| compound | space group | case | functional | result |
|---|---|---|---|---|
| ZrC | Fm-3m | Bi on Zr's site | DFT (r2SCAN) | Bader charge on Bi 1.25 e; Bi magnetic moment 0 μB; Ω_rel 7.4 Å³; shortest Bi-C interatomic distance 2.46 Å |
| Pd2Si | P-62m | Bi migration by the vacancy mechanism, on Pd's site, paired with a vacancy of Pd | DFT (r2SCAN) | Bader charge of Bi in the lowest-energy configuration 0.49 e; m_Bi, lowest-energy state 0 μB; relaxation volume in the lowest-energy state 13.4 Å³; closest Bi-Pd contact in the lowest-energy structure 2.70 Å; closest Bi-Si contact in the lowest-energy structure 2.94 Å |